First-principles data

GaZnYLaGeAsO2 (R3m) by DFT (r2SCAN) -> shear modulus μ 45 GPa, modulus of elasticity 116 GPa